DFT results

crystal; symmetry; theory; electron effective mass m* [m₀]
monoclinic GeSb2Sr2; P21/c, no. 14; r2SCAN+rVV10; 0.43
cubic B7BrMg3O13; -; DFT (r2SCAN); 0.58
trigonal I6KMnSb; P312, no. 149; r2SCAN+U+rVV10; 1.10
monoclinic strontium palladium fluoride (SrPd2F6); C2/m, no. 12; r2SCAN+rVV10; 0.81
LaPS; Pnma; DFT (r2SCAN); 0.37
trigonal strontium magnesium iron hydride (SrMg2FeH8); P-3m1, no. 164; DFT (r2SCAN); 0.80
monoclinic Br4Cl4Ga2Mn; C2/m, no. 12; r2SCAN+U+rVV10; 0.60
triclinic CoCu2Mn3O24P6; P1, no. 1; r2SCAN+U; 4.90
orthorhombic rubidium mercury titanium sulfide (Rb2HgTiS4); Fddd, no. 70; r2SCAN+rVV10; 5.50
orthorhombic calcium tin sulfide (Ca2Sn2S5); Cmc21, no. 36; r2SCAN+rVV10; 0.51
monoclinic zinc protactinium bromide (ZnPaBr6); C2/m, no. 12; r2SCAN+rVV10; 1.90
orthorhombic barium gadolinium zinc oxide (BaGd2ZnO5); Pnma, no. 62; DFT (r2SCAN); 1.20
Rb5PSe4Cl2; Amm2; r2SCAN+rVV10; 1.40
monoclinic BiP2RbS6; P21, no. 4; r2SCAN+rVV10; 5.10
cubic lithium indium chromium chloride (LiIn2CrCl6); Fm-3m, no. 225; r2SCAN+U; 2.40
Mg3P2; P42/nmc; DFT (r2SCAN); 0.35
SrTa2S6; C2/m; r2SCAN+rVV10; 1.00
triclinic C14H14N2O2S2; P-1, no. 2; r2SCAN+rVV10; 5.70
RbBi3O4Cl2; Amm2; DFT (r2SCAN); 0.56
cubic sodium nickel fluoride (Na6NiF8); Fm-3m, no. 225; r2SCAN+U; 6.30
rhombohedral sodium iridium oxide (Na6IrO6); R-3, no. 148; DFT (r2SCAN); 6.90
Ca2Mn2O2SeS; Cm; DFT (r2SCAN); 0.88
Ba4Mn3PuO12; C2/m; r2SCAN+U; 12.00
orthorhombic caesium chlorochromate; Pnma, no. 62; DFT (r2SCAN); 10.00